Calculations on the reaction CoHCl2(g) → CoHCl(g) + Cl(g) with B2GP-PLYP-D3(BJ)//ωB97X-D3(BJ) (remark: not checked against measurements; spin-contaminated) yield a bond strength (BDE, 0 K) of 2.36 eV.